Computed values

Calculations on a neutral Se vacancy in Sc6GeSe2S3 (C2/m) (36-atom cell, from the pure elements) with r2SCAN+SOC (remark: doubtful: it includes the strain energy of another functional's geometry) yield an E_f of 4.04 eV.
With PET-MAD-S 1.6+D3(BJ) (machine-learned potential), we obtain for a neutral vacant lithium site (Va(Li)) (site 1 of 2) in Li₂CaThTe₄ (P2/m, no. 10) (32-atom cell, from the pure elements) an E_f of 2.13 eV.
With AM05, we obtain for a neutral vacant arsenic site (Va(As)) (next to 3 Ge) in Na₂BeGeAs₂ (P3m1, no. 156) (54-atom cell, from the pure elements) (remark: doubtful: it includes the strain energy of another functional's geometry) an E_f of 2.06 eV.
With r²SCAN, we obtain for a neutral native potassium interstitial (Kᵢ) in K₂Na₂SSe (P4mm, no. 99) (24-atom cell, from the pure elements) an E_f of 2.21 eV.
Calculations on a neutral hydrogen interstitial (Hᵢ) in InAl₃P₄ (Pm, no. 6) (32-atom cell, from the pure elements) with MACE-MPA-0 (machine-learned potential) yield an E_f of 0.93 eV.
With PET-OMAD-S (machine-learned potential), we obtain for a neutral native cadmium interstitial (Cdᵢ) in CdHgZn₂Se₄ (P-42m, no. 111) (32-atom cell, from the pure elements) an E_f of 1.54 eV.
Calculations on a neutral Al vacancy (12-fold site) in FeAl2 (Fd-3m) (24-atom cell, Al-rich) with r²SCAN yield an E_f of 2.16 eV.
Calculations on a neutral vacant germanium site (Va(Ge)) in HfFe₂Ge (Fm-3m, no. 225) (32-atom cell, from the pure elements) with PET-OMat-S (machine-learned potential) yield an E_f of 4.44 eV.
Calculations on a neutral vacant zirconium site (Va(Zr)) in Zr₂Zn₃ (P4/mbm, no. 127) (30-atom cell, Zr-rich) with r2SCAN+SOC yield an E_f of 3.57 eV.
With HSE, we obtain for a neutral vacant silver site (Va(Ag)) in Pd₃AgCu₂ (P4/mmm, no. 123) (24-atom cell, from the pure elements) (remark: doubtful: it includes the strain energy of another functional's geometry) an E_f of 1.65 eV.
With AM05, we obtain for a neutral Al vacancy (site 2 of 2) in Hf4Ti2Al3C3 (C2/c) (24-atom cell, from the pure elements) (remark: doubtful: it includes the strain energy of another functional's geometry) an E_f of 2.89 eV.
Calculations on a neutral Pt vacancy in Mg3Y3IrPt2 (P31m) (27-atom cell, from the pure elements) with MACE-MPA-0 (machine-learned potential) yield an E_f of 3.01 eV.